Within ωB97X-D3(BJ), an intermediate of the gas-phase ligand exchange Hf(N(CH3)2)3Cp + AlH3 → HfH(N(CH3)2)3 + AlH2Cp (singlet, with both the old and the new bonds) is found to have a Al-C distance (bond that the reaction forms) of 2.15 Å and a Al-C Mayer bond order (bond that the reaction forms) of 0.68.
the reactant complex of the gas-phase protolysis Al(CH3CH(CH3)O)(CH3)2 + CH3C(O)OH → Al(CH3CH(CH3)O)(CH3C(O)O)(CH3) + CH4 (singlet) was studied in ωB97X-D3(BJ), where its Al-C distance (bond that the reaction breaks) equals 2.00 Å, its Al-C Mayer bond order (bond that the reaction breaks) equals 0.95, its H-O distance (bond that the reaction breaks) equals 0.99 Å, its H-O Mayer bond order (bond that the reaction breaks) equals 0.88, its Al-O distance (bond that the reaction forms) equals 1.97 Å and its Al-O Mayer bond order (bond that the reaction forms) equals 0.48.
Within ωB97X-D3(BJ), the product complex of the gas-phase ligand exchange Ga(CH3)3 + Al(N(CH3)2)3 → Ga(N(CH3)2)(CH3)2 + Al(N(CH3)2)2(CH3) (singlet) is found to have a Al-C distance (bond that the reaction forms) of 1.97 Å and a Al-C Mayer bond order (bond that the reaction forms) of 1.20.
the saddle point for the gas-phase Al(C2H5)2F + HF → Al(C2H5)F2 + C2H6 protonolysis reaction (singlet path) was studied in ωB97X-D3(BJ), where its Al-C distance (breaking bond) equals 2.04 Å, its Al-C Mayer bond order (breaking bond) equals 0.81, its H-F distance (breaking bond) equals 1.03 Å, its H-F Mayer bond order (breaking bond) equals 0.65, its Al-F distance (forming bond) equals 1.97 Å and its Al-F Mayer bond order (forming bond) equals 0.43.
Within ωB97X-D3(BJ), the initial complex of AlH2(CH3) with BH3 on the gas-phase ligand-exchange pathway to AlH3 + BH2CH3 (singlet) is found to have a Al-C distance (bond that the reaction breaks) of 1.94 Å, a Al-C Mayer bond order (bond that the reaction breaks) of 1.13, a B-H distance (bond that the reaction breaks) of 1.28 Å, a B-H Mayer bond order (bond that the reaction breaks) of 0.54, a Al-H distance (bond that the reaction forms) of 1.76 Å and a Al-H Mayer bond order (bond that the reaction forms) of 0.42.
Within ωB97X-D3(BJ), the reactant complex of the gas-phase protolysis Al(CH3CH(CH3)O)(CH3)(OH) + H2O → Al(CH3CH(CH3)O)(OH)2 + CH4 (singlet) is found to have a Al-C distance (bond that the reaction breaks) of 1.96 Å, a Al-C Mayer bond order (bond that the reaction breaks) of 1.08, a H-O distance (bond that the reaction breaks) of 0.97 Å, a H-O Mayer bond order (bond that the reaction breaks) of 0.95, a Al-O distance (bond that the reaction forms) of 2.01 Å and a Al-O Mayer bond order (bond that the reaction forms) of 0.50.
the initial complex of AlH2(C2H5) with BH3 on the gas-phase ligand-exchange pathway to AlH3 + BH2CH2CH3 (singlet) was studied in ωB97X-D3(BJ), where its Al-C distance (bond that the reaction breaks) equals 1.94 Å, its Al-C Mayer bond order (bond that the reaction breaks) equals 1.08, its B-H distance (bond that the reaction breaks) equals 1.28 Å, its B-H Mayer bond order (bond that the reaction breaks) equals 0.53, its Al-H distance (bond that the reaction forms) equals 1.76 Å and its Al-H Mayer bond order (bond that the reaction forms) equals 0.42.
Within ωB97X-D3(BJ), the reactant complex of the gas-phase ligand exchange SiH(CH3)2(N(CH3)2) + AlH3 → SiH2(CH3)(N(CH3)2) + AlH2(CH3) (singlet) is found to have a Al-C distance (bond that the reaction forms) of 3.48 Å and a Al-C Mayer bond order (bond that the reaction forms) of 0.00.